Calculated properties

We ran r2SCAN on HSE06 geometries on the cadmium-germanium pair (CdGa–GeGa) in α-GaN (charge +1, spin 1/2, about C1 symmetry, nucleus: N with 3 Ga at 1.94 to 1.95 Å and 1 Cd at 2.27 Å, with the most spin) (remark: in a test radical the isotropic part was over 25% off the all-electron value) and found that its isotropic hyperfine parameter A_iso of ¹⁴N is 25.2 MHz and its ¹⁴N anisotropic hyperfine constant b (A∥ = a + 2b) is 18.5 MHz. When the band of the O-H stretch of weakly hydrogen-bonded OH bonded to two Al (the higher in wavenumber of 2 such; one mode per cell) at the reacting site before the step O-SiMe3* + ZnEt2 → O-ZnEt* + SiMe3Et (earlier: SiMe3(NMe2) binds at O-H and loses NMe2 as HNMe2) on hydroxyl-terminated α-Al2O3(0001) (15.3 μ-OH/nm²) (computational cell 1.4 nm² in area) is calculated with r2SCAN+rVV10 (remark: such values missed their lab check in r2SCAN+rVV10; rough for a hydrogen-bonded group), the anharmonic frequency (Morse estimate) is 3699 cm^-1. When an O atom (bonded to 3 Cu of the surface) of the adsorbed product of the step MoO2Cl2 → MoOCl2* + O* on clean Cu(111) (adsorbed at an areal density of 1.14/nm²) is calculated with r2SCAN+rVV10 (remark: not fully relaxed in its magnetic state; the product may have lower forms), the shortest O–Cu_surf bond distance is 1.86 Å, the longest O–Cu bond length to the surface is 1.87 Å and the height above the topmost non-hydrogen atom of the adsorbate-free surface is 1.1 Å. We ran PBEsol ΔSCF on r2SCAN+rVV10 geometries on a C atom (in C6H18BiClSbSi2; bonded to 3 H and Si; one of 6 alike) of the adsorbed product of the step O-BiCl2* + Sb(SiMe3)3 → O-BiCl(Sb(SiMe3)2)* + SiMe3Cl (earlier: BiCl3 binds at O-H and loses Cl as HCl) on silanol-terminated SiO2 (α-cristobalite, (101) face) with 4.9 single ≡Si–OH sites per nm² (adsorbed at an areal density of 0.61/nm²) (remark: its lab check passed, but had no case like this; the product may have lower forms; less sure, as electrons probably drifted into a level that the hole pulls down) and found that its BE(C 1s) relative to E_vac of the surface prior to adsorption (single-line experimental calibration) is 289.48 eV. When Hf0.5Zr0.5O2 (polar orthorhombic Pca2₁) doped with Ca on 6.25% of the cation sublattice and charge-balanced by vacancies on 3.12% of O sites ((001) film, in-plane biaxial strain 0%, a single quasi-random Hf15Zr15Ca2O62 configuration, best (lowest) unconstrained path found for reversing P in 32 f.u.) is calculated with r2SCAN+rVV10, the saddle-point volume per cation site is 33.92 Å³ and the computed energy band gap (at the transition state) is 4.08 eV. When an Al atom (bonded to 1 H at 1.61 Å and 3 O at 1.72 to 1.83 Å; bonded to the added H; 2.4 Å into the amorphous Al2O3 from the interface) at an O vacancy with added 2 H (charge 0; 0.8 Å into the amorphous Al2O3 from the interface) in a stack of a-Al2O3 on a-SiO2 is calculated with HSE06 ΔSCF (remark: atoms' shifts narrowly missed their lab check; one small model of the interface; the frozen core made Al's shifts 12% off in test molecules), the Al 2p core-electron binding energy shift (ΔCEBE), zeroed at the interior average of the amorphous Al2O3 film without the defect is -0.17 eV. We ran DFT-HSE06 on an indium-on-silicon substitution (InSi) in 4H-SiC in P6_3mc (4H polytype, charge 0, spin 1/2, on the hexagonal site of Si, about C1 symmetry, nucleus: C with 4 Si at 1.88 to 1.89 Å, 6.39 Å from the atom with the most spin) and found that its ¹³C isotropic hyperfine parameter a_iso is 7.97 MHz, its anisotropic ¹³C HFC A_aniso (A∥ = A_iso + 2A_aniso) is 8.99 MHz, its N↑ − N↓ in the atom's Voronoi cell is 0.078 electrons, its PAW-sphere s spin population of the atom is 0.003 electrons and its atomic p spin population ρ_p (PAW sphere) is 0.049 electrons. We ran r2SCAN+rVV10 on the band of the O-H stretch of OH bonded to two Zr (one mode per cell) at the reacting site before the step O-H* + SiMe3(NMe2) → O-SiMe3* + HNMe2 on hydroxylated monoclinic ZrO2(001), with 7.5 bridging OH per nm² (1.1 nm² cell) and found that its average length of the bonds undergoing the stretching vibration is 0.961 Å and its Cartesian harmonic force constant k coupling the two atoms along their bond is 49.5 eV/Å². When the etch step *GaF + HF(g) → *GaF-F + H (on 1 P) (HF splitting its H-F bond; once the site has reacted with 1 HF) on bare GaP(110) surface (periodic surface cell, 1.25 nm² in area) is calculated with RPBE//r2SCAN+rVV10 (remark: not checked against measurements; other bonds change too; the product isn't quite the equation's), the reaction energy relative to the separated reactants is -0.56 eV. When a Ga atom (neighbours O at 1.81, 1.85 and 1.86 Å; H at 1.62 Å; nearest metal Ga at 2.95 Å; 1.62 Å from the defect) at an O vacancy holding two H (charge 0; as two H on metals; the missing O was bonded to 3 Ga and 1 Zn; nearest metals Ga at 1.7 Å, Ga at 2.0 Å, Ga at 2.4 Å, Zn at 2.7 Å and Ga at 3.5 Å) in amorphous InGaZnO_x (In/Ga/Zn molar ratio 1/4/1) is calculated with HSE06 on r2SCAN geometries (remark: such values missed their lab check; a learned potential made the glass), the NQCC C_Q for Ga-71 is -17.8 MHz and the EFG asymmetry parameter η is 0.64. When Cp ligand loss, Al(N(CH3)2)2(C5H5)(ads) → Al(N(CH3)2)2(ads) + C5H5(ads), on the Al-terminated Ni2Al3(10-11) surface is calculated with RPBE//rev-vdW-DF2, the E_TS relative to the gas-phase reactant is -0.70 eV. We ran PBE0-D3(BJ)//ωB97X-D3(BJ) on the metathesis reaction SiHCl3 + SiF4 → SiCl3F + SiHF3 in the gas phase (remark: not checked against measurements) and found that its ΔH‡ (298 K, singlet path, vs. separated reactants) is 180.2 kJ mol⁻¹. When a zinc-on-germanium substitution (ZnGe) in argutite (GeO2) (charge 0, spin 1, about Cs symmetry, nucleus: O with 2 Ge at 1.81 to 1.83 Å and 1 Zn at 1.95 Å, 4.04 Å from the atom with the most spin) is calculated with DFT-HSE06, the atomic p spin population ρ_p (PAW sphere) is 0.058 electrons. We ran rev-vdW-DF2//r2SCAN+rVV10 on the initially bare amorphous HfO2 surface at an adsorbed HCl coverage of 7.5 nm⁻² (periodic surface cell, 1.20 nm² in area) (remark: a rebuilt layer, which a real surface needn't reach; one patch of a glass that a learned potential made) and found that its shift of the vacuum level from the unmodified surface, relative to the potential deep in the slab is 1.11 eV. We ran r2SCAN+rVV10 on the reaction N2H4(g) → NH2* + NH2* (dissociative adsorption; NH2 goes to the Al adatom and NH2 to the N rest atom) at an adatom and the nearest rest atom (bare Al and bare N) on clean Al-adatom AlN(000-1)-(2×2) surface (slab model with a 1.00 nm² lateral cell) and found that its zero-point energy correction to the activation energy from the adsorbed state is -0.10 eV, its difference in zero-point energy between the transition state and the separated reactants is -0.01 eV, its zero-point energy correction to the adsorption energy before reaction is 0.09 eV and its ZPE(product) − ZPE(separated reactants) is -0.01 eV. When one Kr atom in amorphous-phase ZrSiO4 (at one cell's bottleneck, in a ring of 5 Zr, 4 Si and 9 O atoms, centred 1.84 Å from the nearest atom of the undisturbed glass, closest contact Kr to O 2.63 Å) is calculated with r2SCAN+rVV10 (remark: a learned potential made the glass; bonds of the glass change), the length of the diffusive jump over the energy barrier is 4.6 Å, the maximum net displacement of a glass atom in the jump over the barrier is 0.3 Å, the single-jump E_a from the less stable side (coarser settings) is 1.31 eV and the E_m of that single hop from its lower-energy site (coarser settings) is 1.52 eV. When AlH2(N(CH3)2)(a) → AlH(N(CH3)2)(a) + H(a) on NiAl (100) with Al termination is calculated with rev-vdW-DF2, the d_TS(Al-H), breaking bond is 2.98 Å, the transition-state imaginary-mode wavenumber with immobile slab atoms, sign dropped is 438 cm^-1, the net Bader charge of the adsorbate at the transition state is -1.63 e and the zero-point vibrational energy correction to the forward reaction barrier is -0.06 eV. We ran r2SCAN ΔSCF on HSE06 geometries on a Ge atom (bonded to 3 Si at 2.39 to 2.72 Å and 1 Ge at 2.43 Å; 2.1 Å from the defect's centre; 7.7 Å into the Si0.75Ge0.25 from the other interface) at a Si vacancy (charge -2; 8.9 Å into the Si0.75Ge0.25 from the interface) in a stack of SiO2 on Si0.75Ge0.25(001) strained to Si (remark: atoms' shifts narrowly missed their lab check; one small model of the interface; the alloy is an ordered stand-in) and found that its E_B(Ge 2p, with defect) − E_B(Ge 2p, same atom without defect) is -0.96 eV. When a surface O atom (bonded to H and Zn, and to Si of the adsorbate; donating an H bond to O; 0.6 Å above the adsorbate-free surface's top heavy atom) beside intact adsorbed SiF4 on hydroxylated wz-ZnO(0001) (5.6 μ-OH nm⁻²) (adsorbed at an areal density of 0.92/nm²) is calculated with PBEsol ΔSCF on r2SCAN+rVV10 geometries (remark: its lab check passed, but had no case like this; the slab has an unscreened polarization field; the slab's own field lowers the top's lines by roughly 0.2 eV against the substrate's; a bond of the surface opens), the BE(O 1s) relative to E_vac of the surface prior to adsorption (single-line experimental calibration) is 535.49 eV and the oxygen 1s core-electron binding energy shift (ΔCEBE) from the same level in the substrate is 1.96 eV. We ran DFT-r2SCAN on an O atom (bonded to 1 Ga and 2 Zn; 3.83 Å from the defect) at an O vacancy with one H 3.8 Å away (charge -1; as H on metal; the missing O was bonded to 2 Ga and 1 Zn; the metals nearest to the vacant site are Zn at 1.7 Å, Ga at 1.8 Å, Zn at 2.1 Å, Zn at 2.4 Å and Zn at 2.8 Å) in amorphous Ga-Zn oxide (Ga:Zn = 1:2) (remark: not checked against measurements; a learned potential made the glass; metals trap two of the electrons, and in HSE06 such forms are almost never as stable as charge +1; without the cell's charged background, about 0.2 eV higher per unit of positive charge; with the core hole its sign may differ) and found that its initial-state O 1s core-level binding energy shift relative to the O average in the defect-free film is -0.28 eV and its initial-state O 1s core-level binding energy shift relative to the same atom in the defect-free structure is 0.01 eV. We ran DD-PBE0 on r2SCAN geometries on an additional rhodium atom in the amorphous TeO2 matrix (charge state +1, averaged over cells) (remark: not checked against measurements; a learned potential made the glass; a lower path may be missing) and found that its overall barrier to travel 10 Å from the most stable position is 2.52 eV. When In2S3 bilayer of the α-In2Se3 type, fourfold side down over fourfold side up, going from AcBbA BcCaB to AcBbA CaAbC stacking by sliding (with +4% biaxial strain applied, stacking notation starts at the bottom, capitals mark anions) is calculated with HSE06-D3(BJ) on r2SCAN+rVV10 geometries (remark: not checked against measurements), the change in the electrostatic potential discontinuity, top-side minus bottom-side vacuum is -146.5 mV and the half the magnitude of the change in 2D out-of-plane polarization on switching is 0.649 pC/m. When a lead-on-aluminum substitution (PbAl) in zinc-blende AlP in F-43m is calculated with DFT-HSE06 (remark: this method missed its lab check on levels), the emission bandwidth at room temperature for hole capture by a center of charge 0 is 0.33 eV. When the decomposition of adsorbed Ta(CH3)2(NH3)Cl2 to adsorbed Ta(CH3)2(NH2)Cl2 and adsorbed H on the nitrogen-terminated (10-11) face of ε-TaN is calculated with RPBE//rev-vdW-DF2 (remark: this method puts whole depositions too far uphill; a bond is so stretched that an adsorbate may be little more than its pieces), the reaction energy with each species adsorbed separately is -0.82 eV. When an osmium-on-carbon substitution (OsC) in Ti2CN in I4_1/amd (chemically ordered alloy) is calculated with DFT-r2SCAN, the net Bader charge of osmium is -1.34 e, the atomic magnetic moment of osmium is 0 μB, the relaxation volume is 15.2 Å³ and the shortest Os-Ti interatomic distance is 2.31 Å. We ran LAK on r2SCAN geometries on Re-substituted InGaZnO4 (R3m, 11.1% of the Ga sublattice, 1.4×10²¹ cm⁻³) (crystalline, separate Ga and Zn layers, periodic dopants (q = 0, site sym. m), undoped r2SCAN cell, w/o SOC) (remark: not checked against measurements; another form is close in energy, and other methods may prefer it; the conduction band edge is ill-defined) and found that its energy shift upon doping of the lowest majority-spin level of the split conduction band minimum is -0.799 eV, its spectral weight carried by the lowest component of the split majority-spin conduction band edge is 25 %, its shift of the second-lowest majority-spin component of the split CBM relative to the undoped CBM is 0.270 eV and its w_2 of the split conduction band minimum (majority spin) is 73 %. We ran DFT-HSE06 on a phosphorus-on-selenium substitution (PSe) in Zn3MgSe4 in P-43m (chemically ordered alloy) (remark: the host's gap may be too narrow; not checked against measurements) and found that its E(0/+) - E_VBM is 0.41 eV, its E_CBM - E(0/+) is 2.23 eV, its E(-/0) - E_VBM is 0.74 eV and its E_CBM - E(-/0) is 1.90 eV. We ran DFT-r2SCAN on Mn-substituted InGaZnO4 (R3m, 11.1% of the In sublattice, 1.4×10²¹ cm⁻³) (Ga and Zn on separate crystal planes, periodically arranged neutral dopants, cell fixed to the undoped r2SCAN one, spin-orbit interaction omitted) (remark: not checked against measurements) and found that its computed mean energy of the majority-spin Mn d level in the gap above the valence band edge is 1.08 eV, its computed E_d,min − E_V for the majority-spin Mn d level in the gap is 1.04 eV, its computed top of the majority-spin-channel Mn d defect band in the gap, referenced to the VBM is 1.13 eV, its percent occupancy of the majority-spin Mn d level in the forbidden gap is 100 % and its manganese share of the majority-spin Mn d band in the band gap is 55 %. We ran TASK on the H-decorated V_Ga near the Al2O3/GaN(0001) interface (3.4 Å from the Al2O3/Ga-face GaN(0001) interface (interface 1), on the GaN side) (remark: one site in one model; shallow levels aren't counted; the defect moves or rebonds away from this site; includes a wider rearrangement of the stack) and found that its equilibrium charge state with E_F = E_VBM of GaN is 4 e and its lowest-energy charge state with the Fermi level at the GaN CBM is -2 e. When an m-Hf0.5Zr0.5O2 (001) slab in vacuum (P21/c, 6 cation layers) (Hf and Zr in alternate planes, 2×1 cell, bare, doped with 1 Ta for Hf and 1 N for O per 53 Å² cell, dopants in the middle layers) is calculated with r2SCAN+rVV10 (remark: not checked against measurements), the mean Δ bond vector, doped vs undoped, cation layer 1 from the face with the higher undoped vacuum level is 0.01 Å, the mean Δ bond vector, doped vs undoped, cation layer 2 from the face with the higher undoped vacuum level is 0.02 Å, the mean Δ bond vector, doped vs undoped, cation layer 3 from the face with the higher undoped vacuum level is 0.04 Å, the mean Δ bond vector, doped vs undoped, cation layer 4 from the face with the higher undoped vacuum level is 0.06 Å, the mean Δ bond vector, doped vs undoped, cation layer 5 from the face with the higher undoped vacuum level is 0.03 Å and the mean Δ bond vector, doped vs undoped, cation layer 6 from the face with the higher undoped vacuum level is 0.01 Å. We ran DFT-r2SCAN on the aluminum-lithium pair (Al_Ga–Li_i) in monoclinic Ga2O3 (charge +1, on the Ga site with 6 O at 1.94 to 2.07 Å, atom: Li with 4 O at 1.76 to 2.26 Å and 4 Ga at 2.31 to 2.60 Å, part of the defect) and found that its ground-state Bader charge of Li is 0.82 e. When the reactant complex of the gas-phase oxidative addition Ru(cod)(CO)2 + SiH2Cl2 → Ru(SiH2Cl)(cod)Cl(CO)2 (singlet; cod: 1,5-cyclooctadiene) is calculated with PW6B95-D3(BJ)//ωB97X-D3(BJ) (remark: not checked against measurements), the H_rel (298 K, separated reactants as zero) is -31.8 kJ mol⁻¹.